First-principles data

When C10H16ClNO4 in P21/m is calculated with r²SCAN+rVV10, the Cl NQCC (absolute value) is 1.55 MHz and the highest Cl NQR frequency is 0.778 MHz. We ran r2SCAN on Mg2Sr3Zn4 in C2/m and found that its volume-normalized absorption cross section of a small nanosphere in water (400–700 nm) is 33 μm²/μm³ and its volume-normalized absorption cross section of a small nanosphere in water (700–1350 nm) is 4.5 μm²/μm³. We ran r2SCAN on Al2HfNb2 in P4/mbm and found that its resistivity–mean free path product along the worst axis is 33.8 ×10⁻¹⁶ Ω m². When Cs3CeAc2O6 in C2/m is calculated with r²SCAN+U shifted to the HSE06 gap, the refractive index at 589 nm normal to the ab plane is 1.88, the index of refraction for a-polarized light (589 nm) is 1.94 and the index of refraction for b-polarized light (589 nm) is 1.94.